Calculated properties

- Fe4PdNi5 [Pmmm], (110) surface, 8.2 Å film: LDA WF 5.00 eV
- HfSHBr [R3m], sheet, 2 layers: MACE-MPA-0+D3(BJ) (machine-learned potential) cleavage energy 0.41 J/m²
- orthorhombic Ga<sub>2</sub>PtZr(0 0 1) slab [Pnma], 14.8 Å slab: vdW-DF3-opt2 (remark: doubtful: it includes the strain energy of another functional's geometry) surface energy γ 1.99 J/m²
- MgZn7SeTe7 [Pmm2]: PET-OMat-S (machine-learned potential) shear sound speed (polycrystalline) 1.926 km/s, Debye temperature from elastic wave velocities 207.9 K
- monoclinic Al<sub>5</sub>Ru<sub>6</sub>Ti [C2/m], Cd replacing Al (Cd<sub>Al</sub>) (site 1 of 3), site fraction 1/15: PET-OMAD-S (machine-learned potential) energy of substitution 2.87 eV
- tetragonal Au<sub>2</sub>SrP(1 0 0) slab [I-4m2], 4.3 Å slab: BEEF-vdW WF 3.89 eV
- hexagonal GaMg<sub>2</sub> [P6<sub>3</sub>/mmc], Ca replacing Mg (Ca<sub>Mg</sub>), site fraction 1/36: r2SCAN energy of substitution -1.08 eV
- orthorhombic Ru<sub>2</sub>WV<sub>3</sub>(0 1 0) slab [Cmmm], 12.7 Å slab: HSE06 mean density of states in a window of roughly ±0.2 eV centred on E<sub>F</sub> 0.446 states/eV per atom
- Cs2PdTe2 [Immm], (100) surface, 8.1 Å film: r2SCAN CBM depth below vacuum 2.28 eV
- Hf3ZrC4 [P4/mmm], Nb substituting for Hf (site 1 of 2), 1 in 12: PBEsol mean density of states in a window of roughly ±0.4 eV centred on E<sub>F</sub> 0.160 states/eV per atom
- scandium arsenide (ScAs), film, in (001) orientation,, approximately 14 Å thick, with Y on the outermost Sc sites: LDA WF 4.19 eV
- rhombohedral Zn<sub>7</sub>S<sub>3</sub>Se<sub>4</sub> [R3m], Bi replacing Se (Bi<sub>Se</sub>) (site 2 of 4), site fraction 1/12: r²SCAN+rVV10 (remark: doubtful: the moment doesn't fit the electron count, so bands are partly filled on this k-mesh) total spin moment per cell 0.556 μ_B, highest spin magnetic moment among all atomic sites 0.122 μ_B
- tetragonal AlRu<sub>4</sub>Nb<sub>3</sub>(1 1 0) slab [P4/mmm], 4.3 Å slab: HSE06 (remark: doubtful: it includes the strain energy of another functional's geometry) surface energy γ 2.34 J/m²
- Nb5Ge [Cmmm], neutral Nb vacancy (site 2 of 3), 24-atom cell: r²SCAN+SOC mean density of states in a window of roughly ±0.4 eV centred on E<sub>F</sub> 0.876 states/eV per atom
- orthorhombic InBaAs(0 0 1) slab [Pnma], 9.5 Å slab: r2SCAN WF 3.45 eV
- chalcopyrite ZnGeSb<sub>2</sub> [I-42d], Te replacing Sb (Te<sub>Sb</sub>), site fraction 1/16: SOGGA11 (remark: doubtful: it includes the strain energy of another functional's geometry) energy of substitution 0.05 eV
- monoclinic Sr<sub>2</sub>SiF<sub>8</sub>(0 0 1) slab [C2/m], 8.7 Å slab: HSE06 surface energy γ 0.50 J/m²
- tetragonal Hf<sub>4</sub>ScN<sub>4</sub>(0 0 1) slab [I4/m], 4.5 Å slab: BLYP calculated band gap 0.00 eV
- orthorhombic Hf<sub>2</sub>N<sub>2</sub>Se(1 0 0) slab [Immm], 3.6 Å slab: PBEsol surface energy γ 1.26 J/m²
- monoclinic Ga<sub>2</sub>InTeSSe [Cm]: r²SCAN+D3(BJ) effective mass of electrons 0.26 m_0
- tetragonal AlNiNO [P4/nmm]: PBEsol (remark: without LO-TO splitting) highest Γ-point phonon frequency 824 1/cm
- monoclinic NpLiNa<sub>3</sub>O<sub>5</sub> [Cm]: HISS volume per atom 12.2 A^3/atom
- rhombohedral CrRbSe<sub>2</sub>(11-20) slab [R3m], 7.6 Å slab: SCAN+rVV10 net spin moment 0.75 μ_B/atom
- tetragonal strontium trisulfide (SrS<sub>3</sub>) [P-42<sub>1</sub>m], (1 0 0) face, 6.7 Å slab: LDA CBM depth below vacuum 4.12 eV
- tetragonal Co<sub>2</sub>CaSiP [I4mm]: MACE-MPA-0 (machine-learned potential) (remark: without LO-TO splitting) highest Γ-point phonon frequency 339 1/cm
- monoclinic Al<sub>5</sub>Ag<sub>6</sub> [Cm]: r2SCAN mean density of states in a window of roughly ±0.4 eV centred on E<sub>F</sub> 0.301 states/eV per atom
- orthorhombic WTi<sub>2</sub>Hf<sub>3</sub> [Cmmm]: WC volume per atom 18.8 A^3/atom
- tetragonal AgBa<sub>2</sub>SbO<sub>6</sub> [I4/m], neutral O vacancy defect (Vac<sub>O</sub>) (5-fold site), 50-atom simulation cell, with respect to the elemental phases: HSE06 E<sub>f</sub> 1.33 eV
- MoSTe [Pnma], N substituting for S, 1 in 8: HSE06+D3(BJ) calculated ε(lowest unoccupied) − ε(highest occupied) 0.000 eV
- orthorhombic Ir<sub>3</sub>TiLa<sub>2</sub>Si<sub>4</sub> [C222], As replacing Si (As<sub>Si</sub>) (site 2 of 3), site fraction 1/12: vdW-DF2 mean density of states in a window of roughly ±0.4 eV centred on E<sub>F</sub> 0.695 states/eV per atom
- hexagonal niobium diboride, Al replacing B (Al<sub>B</sub>), 12.5% Al-doped: r2SCAN unit-cell edge length a 3.235 angstrom, c-axis length 3.345 angstrom, average distance from the dopant site to its 3 nearest neighbors 2.027 angstrom, volume change per atom 9.444 %
- Sc6ZrS8 [Fm-3m], neutral Zr-on-S antisite (5-fold site), 30-atom cell: HISS mean density of states in a window of roughly ±0.4 eV centred on E<sub>F</sub> 0.394 states/eV per atom